Hf3ZnO in Cmcm, (110) surface, 6.4 Å film | MACE-MPA-0 (machine-learned potential) | γ_surf: 1.82 J/m^2
Ti₂WRu in No. 123, (110) surface, slab thickness = 4.3 Å | DFT-PBEsol | γ_surf: 2.66 J/m^2
V₄Pd₅ in No. 139, (001) surface, slab thickness = 7.4 Å | MEAM (force field) | γ_surf: 2.32 J/m^2
SrO2 in C2/c, (010) surface, 7.6 Å film | DFT-PBEsol | γ_surf: 0.97 J/m^2
Mg₂ZnN₂ in No. 12, (100) surface, slab thickness = 4.6 Å | DFT (r2SCAN) | γ_surf: 1.68 J/m^2
BaSr8Ca4 in I4/m, (100) surface, 14.8 Å film | optB88-vdW (remark: doubtful: it includes the strain energy of another functional's geometry) | γ_surf: 0.47 J/m^2
CaAg₂Ga in No. 166, (101̄0) surface, slab thickness = 5.2 Å | hybrid DFT (HSE06) (remark: doubtful: it includes the strain energy of another functional's geometry) | γ_surf: 0.68 J/m^2
Zr₅Mo in No. 123, (101) surface, slab thickness = 12.7 Å | SOGGA (remark: doubtful: it includes the strain energy of another functional's geometry) | γ_surf: 2.16 J/m^2
Zr₂RhAu₆ in No. 12, (010) surface, slab thickness = 5.8 Å | PET-OMAD-S (machine-learned potential) | γ_surf: 1.71 J/m^2
Hg₃ZnSe₂Te₂ in No. 160, (112̄0) surface, slab thickness = 11.0 Å | HISS (remark: doubtful: it includes the strain energy of another functional's geometry) | γ_surf: 0.12 J/m^2
MoCr₈ in No. 139, (101) surface, slab thickness = 8.1 Å | hybrid DFT (HSE06) (remark: doubtful: it includes the strain energy of another functional's geometry) | γ_surf: 3.85 J/m^2
Sc₂RuIr in No. 225, (110) surface, slab thickness = 9.0 Å | DFT (r2SCAN) | γ_surf: 2.23 J/m^2
Hf₂Mo₃Ge₄ in No. 14, (010) surface, slab thickness = 10.2 Å | DFT-PBEsol | γ_surf: 2.01 J/m^2
YAsS in Pnma, (010) surface, 7.5 Å film | DFT-PBEsol | γ_surf: 1.02 J/m^2
Ba₂PI in No. 166, (112̄0) surface, slab thickness = 9.4 Å | DFT (r2SCAN) | γ_surf: 0.55 J/m^2
ScSe₂ in No. 12, (001) surface, slab thickness = 10.4 Å | DFT (LDA) (remark: doubtful: it includes the strain energy of another functional's geometry) | γ_surf: 0.49 J/m^2
LiAlTe₂ in No. 122, (110) surface, slab thickness = 6.7 Å | HISS (remark: doubtful: it includes the strain energy of another functional's geometry) | γ_surf: 0.41 J/m^2
PrMn₂Ge₂ in No. 139, (100) surface, slab thickness = 3.9 Å | DFT-PBEsol | γ_surf: 1.79 J/m^2
Ni₂CuAl₂ in No. 160, (112̄0) surface, slab thickness = 9.3 Å | DFT-PBEsol | γ_surf: 1.76 J/m^2
BaSrF₂ in No. 166, (112̄0) surface, slab thickness = 8.8 Å | HISS+SOC (remark: doubtful: it includes the strain energy of another functional's geometry) | γ_surf: 0.36 J/m^2
TaMo₃ in No. 12, (100) surface, slab thickness = 7.9 Å | EAM (force field) (remark: doubtful) | γ_surf: 2.52 J/m^2
PdIn₂ in No. 225, (111) surface, slab thickness = 14.7 Å | HISS (remark: doubtful: it includes the strain energy of another functional's geometry) | γ_surf: 0.85 J/m^2
Hf₃Co₂Zn₃ in No. 189, (101̄0) surface, slab thickness = 5.8 Å | DFT (r2SCAN) | γ_surf: 2.33 J/m^2
Ba5O4 in I4/m, (101) surface, 9.3 Å film | DFT-PBEsol | γ_surf: 0.34 J/m^2